DFT results

formula  symmetry  system  theory  result
triclinic ZnHgCdTe<sub>3</sub>  P1  Cm atomic arrangement with 71% mixed pairs  GGA-PBE  lattice constant a 4.563 Å; lattice constant b 6.485 Å; lattice constant c 7.914 Å; density 6.237 g/cm³; mean distance to the nearest neighbour 2.737 Å
orthorhombic Ga<sub>3</sub>PAsSb  Imm2  [001] axis strained uniaxially by -1.2%  GGA-PBEsol  lattice constant a 4.075 Å; lattice constant b 4.076 Å; lattice constant c 16.97 Å; density 5.147 g/cm³; mean distance to the nearest neighbour 2.452 Å; shortest distance from Sb to its first shell of neighbours 2.584 Å